r2SCAN run on Au4Rh (space group Immm) finished: ρ_calc = 17.69 g/cm3, avg. NN distance rNN = 2.818 Å, a-axis length = 2.840 Å, unit-cell edge length b = 4.079 Å, unit-cell parameter c = 14.43 Å, mean bond length between the Rh site and its 12 nearest neighbours = 2.849 Å